First-principles data

| Crystal | Symmetry | System | Theory | Remark | Result |
|---|---|---|---|---|---|
| monoclinic Sc2In2N3F3 | C2, no. 5 | - | PET-MAD-S 1.6+D3(BJ) (machine-learned potential) | - | lowest zone-center optical phonon frequency (negative if imaginary) 113.2 cm-1 |
| Ti15Ru | Pm-3m | - | r²SCAN | - | density of states within about 0.4 eV of the Fermi energy 1.682 states/eV per atom |
| monoclinic Sr5LaN4 | C2/m, no. 12 | (100) in-plane biaxial strain of +1%, no out-of-plane cell relaxation | OFR2 | doubtful: the average over energy may be far from the value at the Fermi level itself, and can even change the other way | density of states within about 0.2 eV of the Fermi energy 0.322 states/eV per atom |
| Co2Si3 | P-4c2 | - | GGA-PBEsol | - | mean atomic volume 11.8 Å3/atom |
| rhombohedral Y3Ni3Zn2N2 | R-3m, no. 166 | - | r²SCAN | - | mean atomic volume 15.7 Å3/atom |
| rhombohedral ordered In0.2Al0.8P0.8As0.2 | R3m, no. 160 | - | PET-OMat-S (machine-learned potential) | - | lowest zone-center optical phonon frequency (negative if imaginary) 48.06 cm-1 |
| orthorhombic ordered Mg0.5Cd0.5S | Amm2, no. 38 | - | GGA-PBEsol | - | calculated E_gap 1.82 eV |
| monoclinic Ta3Nb2VAs3P3 | C2, no. 5 | +4.5% uniaxial deformation along [001] | GGA-PBEsol | - | mean atomic volume 16.3 Å3/atom |
| rhombohedral TaWZr2C4 | R-3m, no. 166 | - | PET-MAD-S 1.6 (machine-learned potential) | - | lowest zone-center optical phonon frequency (negative if imaginary) 79.08 cm-1 |
| tetragonal SnC9Si2 | P-4m2, no. 115 | +3.6% uniaxial deformation along [110] | r²SCAN | - | mean transverse normal strain -0.713 % |
| trigonal AuPd2CuSn2 | P3m1, no. 156 | +1% uniaxial deformation along [1-100] | r²SCAN+D3(BJ)+SOC | - | density of states within about 0.2 eV of the Fermi energy 0.281 states/eV per atom; strain energy -0.566 meV atom⁻¹; uniaxial stress (+ tensile, − compressive) -1.092 GPa |
| CoPt2Ni3 | Pmmm | at 4 GPa | TM | - | net magnetization 0.78 μ_B/atom |